First-principles data

Crystal & Symmetry & Functional & Formation enthalpy [eV/atom] \\
\hline
Cd2Lu3Mg2Y & P-4m2 & r2SCAN meta-GGA & -0.20 \\
CrF5Rb & P4/m & r2SCAN+U & -2.86 \\